DFT results

Within r²SCAN+rVV10 on r²SCAN geometries, Zn interstitial in hydrogenated amorphous silicon (a-Si:H, 10 at.% H) (midgap Fermi level) (remark: not checked against measurements; a learned potential made the glass; no lower charge was tried) is found to have a most stable charge state of 0.00 e.
an additional sodium atom in the amorphous Sc2O3 matrix (midgap Fermi level) was studied in DD-PBE0 on r²SCAN geometries (remark: not checked against measurements; a learned potential made the glass), where its most stable charge state equals 1 e.